V4CdO10 in Amm2 / r²SCAN / ρ$_{calc}$ 3.583 g/cm^3 / average distance from each atom to its closest neighbor 1.758 angstrom / length of lattice vector a 11.31 angstrom / b-axis lattice constant 3.605 angstrom / c-axis length 10.83 angstrom / average distance from the Cd site to its 4 nearest neighbors 2.206 angstrom
PtCuO$_{2}$ in P2/m, no. 10 / PBEsol / ρ$_{calc}$ 10.22 g/cm^3 / average distance from each atom to its closest neighbor 1.957 angstrom / length of lattice vector a 5.639 angstrom / b-axis lattice constant 3.137 angstrom / c-axis length 5.866 angstrom / interaxial angle β in the conventional cell 114.5 degrees